Simulation summary

Si/Si0.6875Ge0.1875Sn0.125 on Ge(001) was studied in HSE06+SOC, where its Ev(Si) - Ev(Si0.6875Ge0.1875Sn0.125) equals -0.190 eV and its theoretical bandgap of Si equals 0.469 eV.